First-principles data

Q: What does RPBE give for oxygen at the coincidence-lattice interface of molybdenum (110) with the (0001) face of β-phase Si3N4 (area per solute 1.05 nm², supercell with 15:2 surface cells, rotation angle 19.5°, in-plane strains in Si3N4 of 3.6% and 1.5%) (remark: the same calculation in r2SCAN missed its lab check; an idealized interface, with no sites tried inside the Si3N4; a lower structure may exist; the fracture surfaces are metastable; the parted face has a broken bond, near which the guest sits; includes a transfer of charge that parted faces wouldn't have)?
A: The free-surface minus interface segregation energy per solute atom (Rice-Wang, negative = embrittling), with the solute on the Si3N4 fracture surface is 0.73 eV.

Task: estimate the RPBE result for bromine solute at the Σ9 (114)[1-10] coincidence-site-lattice symmetric tilt boundary in bcc molybdenum (solute coverage of one atom per 0.84 nm²) (remark: only its sign in r2SCAN was checked against measurements).
Answer: Δ(2γ_int) per solute atom in the Rice-Wang model, solute at its most stable site on either fracture surface (negative = embrittling) -4.70 eV